Simulation summary

formula; case; method; result
[Ni(C8H4O4)(H2O)5] (solvent: water); "octahedral, triplet, ligand bound by 1 carboxyl O; ligand, in any protonation state: phthalate"; ωB97M-V/SMD//B3LYP-D4 with no outer waters; "orbital energy of the HOMO -9.111 eV; E_LUMO (possibly a diffuse state) 0.595 eV; solvation energy from a continuum solvent model -229.0 kJ mol⁻¹; electric dipole moment 15.58 D"
[CuF4]²⁻(aq); square planar, doublet; ωB97M-V/SMD//B3LYP-D4 with no outer waters; "orbital energy of the HOMO -9.778 eV; E_LUMO (possibly a diffuse state) 0.827 eV; solvation energy from a continuum solvent model -915.5 kJ mol⁻¹; dipole moment μ about the centre of mass 0.02 D"
aqueous-phase [SnCl2(OH)3(H2O)]−; octahedral, singlet; ωB97M-V/SMD//B3LYP-D4 with no outer waters; "orbital energy of the HOMO -10.151 eV; E_LUMO (possibly a diffuse state) 0.227 eV; solvation energy from a continuum solvent model -288.7 kJ mol⁻¹; dipole moment μ about the centre of mass 8.08 D"
aqueous [Zn(SO4)(OH)(H2O)4]⁻; "octahedral, singlet, ligand bound by 1 sulfuryl O; ligand, in any protonation state: sulfate"; ωB97M-V/SMD//B3LYP-D4 with no outer waters; "orbital energy of the HOMO -9.774 eV; E_LUMO (possibly a diffuse state) 0.598 eV; solvation energy from a continuum solvent model -391.6 kJ mol⁻¹; dipole moment μ about the centre of mass 10.92 D"
aqueous H3SiO4⁻; "singlet, protonated at O ×3; ligand, in any protonation state: silicate"; ωB97M-V/SMD//B3LYP-D4 with no outer waters; "orbital energy of the HOMO -9.673 eV; E_LUMO (possibly a diffuse state) 0.750 eV; solvation energy from a continuum solvent model -328.1 kJ mol⁻¹; dipole moment μ about the centre of mass 2.56 D"
[Ta(C2H6O7P2)(OH)3(H2O)] (solvent: water); "octahedral, singlet, ligand bound by 2 phosphoryl O, protonated at alcohol O and phosphoryl O ×2; ligand, in any protonation state: 1-hydroxyethane-1,1-diphosphonate"; ωB97M-V/SMD//B3LYP-D4 with no outer waters; "orbital energy of the HOMO -10.234 eV; E_LUMO (possibly a diffuse state) 0.591 eV; solvation energy from a continuum solvent model -233.3 kJ mol⁻¹; electric dipole moment 18.82 D"
aqueous C6H8N3O2⁻; "singlet, protonated at ring N; ligand, in any protonation state: L-histidinate"; ωB97M-V/SMD//B3LYP-D4 with no outer waters; "orbital energy of the HOMO -8.426 eV; E_LUMO (possibly a diffuse state) 1.103 eV; solvation energy from a continuum solvent model -278.2 kJ mol⁻¹; dipole moment μ about the centre of mass 8.77 D"
Fe(C3H4N2)(OH)(H2O)4²⁺ (aq); "octahedral, sextet, ligand bound by 1 ring N, protonated at ring N; ligand, in any protonation state: pyrazole"; ωB97M-V/SMD//B3LYP-D4 with no outer waters; "orbital energy of the HOMO -10.101 eV; E_LUMO (possibly a diffuse state) -1.579 eV; solvation energy from a continuum solvent model -899.6 kJ mol⁻¹; dipole moment μ about the centre of mass 14.70 D"
aqueous [Al(C2H3O2)(OH)(H2O)4]⁺; "octahedral, singlet, ligand bound by 1 carboxyl O; ligand, in any protonation state: acetate"; ωB97M-V/SMD//B3LYP-D4 with no outer waters; "orbital energy of the HOMO -10.681 eV; E_LUMO (possibly a diffuse state) 0.423 eV; solvation energy from a continuum solvent model -350.9 kJ mol⁻¹; dipole moment μ about the centre of mass 11.43 D"
aqueous-phase [NbO(C6H4O2)(OH)2(H2O)]−; "distorted octahedral, singlet, ligand bound by 2 phenolic O; ligand, in any protonation state: catecholate"; ωB97M-V/SMD//B3LYP-D4 with no outer waters; "orbital energy of the HOMO -7.621 eV; E_LUMO (possibly a diffuse state) 0.775 eV; solvation energy from a continuum solvent model -315.5 kJ mol⁻¹; dipole moment μ about the centre of mass 12.26 D"
aqueous [NbF5(H2O)2]; pentagonal bipyramidal, singlet; ωB97M-V/SMD//B3LYP-D4 with no outer waters; "orbital energy of the HOMO -12.883 eV; E_LUMO (possibly a diffuse state) -0.585 eV; solvation energy from a continuum solvent model -95.7 kJ mol⁻¹; electric dipole moment 5.91 D"
aqueous-phase [TeO(H3SiO4)(OH)4]−; "octahedral, singlet, ligand bound by 1 O, protonated at O ×3; ligand, in any protonation state: silicate"; ωB97M-V/SMD//B3LYP-D4 with no outer waters; "orbital energy of the HOMO -10.636 eV; E_LUMO (possibly a diffuse state) -0.123 eV; solvation energy from a continuum solvent model -327.2 kJ mol⁻¹; dipole moment μ about the centre of mass 12.21 D"
aqueous [Ti(H2O)7]⁴⁺; capped trigonal prismatic, singlet; ωB97M-V/SMD//B3LYP-D4 with no outer waters; "orbital energy of the HOMO -13.579 eV; E_LUMO (possibly a diffuse state) -2.742 eV; solvation energy from a continuum solvent model -3389.5 kJ mol⁻¹; dipole moment μ about the centre of mass 1.15 D"
[Cu(OH)3(H2O)] (solvent: water); square planar, singlet; ωB97M-V/SMD//B3LYP-D4 with no outer waters; "orbital energy of the HOMO -10.681 eV; E_LUMO (possibly a diffuse state) -1.955 eV; solvation energy from a continuum solvent model -95.6 kJ mol⁻¹; electric dipole moment 4.00 D"
[Cu(CHO2)(H2O)5]⁺ in aqueous solution; "octahedral, doublet, ligand bound by 1 carboxyl O; ligand, in any protonation state: formate"; ωB97M-V/SMD//B3LYP-D4 with no outer waters; "orbital energy of the HOMO -10.559 eV; E_LUMO (possibly a diffuse state) -0.780 eV; solvation energy from a continuum solvent model -359.4 kJ mol⁻¹; dipole moment μ about the centre of mass 13.57 D"
[TeO(OH)2(H2O)] (solvent: water); seesaw, singlet; ωB97M-V/SMD//B3LYP-D4 with no outer waters; "orbital energy of the HOMO -10.320 eV; E_LUMO (possibly a diffuse state) 0.553 eV; solvation energy from a continuum solvent model -122.1 kJ mol⁻¹; electric dipole moment 5.35 D"
aqueous [Sn(C6H5N3)(H2O)3]²⁺; "distorted seesaw, singlet, ligand bound by 1 ring N, protonated at ring N; ligand, in any protonation state: benzotriazole"; ωB97M-V/SMD//B3LYP-D4 with no outer waters; "orbital energy of the HOMO -9.489 eV; E_LUMO (possibly a diffuse state) -0.045 eV; solvation energy from a continuum solvent model -810.8 kJ mol⁻¹; dipole moment μ about the centre of mass 9.23 D"
Co(NH3)(H2O)5²⁺ (aq); octahedral, quartet; ωB97M-V/SMD//B3LYP-D4 with no outer waters; "orbital energy of the HOMO -10.351 eV; E_LUMO (possibly a diffuse state) 0.380 eV; solvation energy from a continuum solvent model -886.7 kJ mol⁻¹; dipole moment μ about the centre of mass 1.91 D"
[MoO2(C6H4NO2)(OH)(H2O)] (solvent: water); "distorted octahedral, singlet, ligand bound by 1 carboxyl O and 1 ring N; ligand, in any protonation state: picolinate"; ωB97M-V/SMD//B3LYP-D4 with no outer waters; "orbital energy of the HOMO -10.209 eV; E_LUMO (possibly a diffuse state) -0.394 eV; solvation energy from a continuum solvent model -140.0 kJ mol⁻¹; electric dipole moment 16.47 D"
aqueous [Sn(NH2OH)(OH)4(H2O)]; "distorted octahedral, singlet, ligand bound by 1 amine N, protonated at O on N; ligand, in any protonation state: hydroxylamine"; ωB97M-V/SMD//B3LYP-D4 with no outer waters; "orbital energy of the HOMO -10.622 eV; E_LUMO (possibly a diffuse state) 0.289 eV; solvation energy from a continuum solvent model -159.0 kJ mol⁻¹; electric dipole moment 9.50 D"
aqueous [NbO(O2)(OH)3(H2O)]²⁻; "distorted pentagonal bipyramidal, singlet, ligand bound by 2 O; ligand, in any protonation state: peroxide"; ωB97M-V/SMD//B3LYP-D4 with no outer waters; "orbital energy of the HOMO -8.540 eV; E_LUMO (possibly a diffuse state) 0.916 eV; solvation energy from a continuum solvent model -963.4 kJ mol⁻¹; dipole moment μ about the centre of mass 9.11 D"
aqueous-phase [SbF3(OH)]−; seesaw, singlet; ωB97M-V/SMD//B3LYP-D4 with no outer waters; "orbital energy of the HOMO -9.734 eV; E_LUMO (possibly a diffuse state) 1.096 eV; solvation energy from a continuum solvent model -265.4 kJ mol⁻¹; dipole moment μ about the centre of mass 5.60 D"
[Al(SO4)(H2O)5]⁺ in aqueous solution; "octahedral, singlet, ligand bound by 1 sulfuryl O; ligand, in any protonation state: sulfate"; ωB97M-V/SMD//B3LYP-D4 with no outer waters; "orbital energy of the HOMO -10.310 eV; E_LUMO (possibly a diffuse state) 0.348 eV; solvation energy from a continuum solvent model -612.3 kJ mol⁻¹; dipole moment μ about the centre of mass 31.59 D"
[Ta(C7H3NO4)(OH)3(H2O)] (solvent: water); "pentagonal bipyramidal, singlet, ligand bound by 2 carboxyl O and 1 ring N; ligand, in any protonation state: dipicolinate"; ωB97M-V/SMD//B3LYP-D4 with no outer waters; "orbital energy of the HOMO -10.377 eV; E_LUMO (possibly a diffuse state) -0.380 eV; solvation energy from a continuum solvent model -137.4 kJ mol⁻¹; electric dipole moment 5.33 D"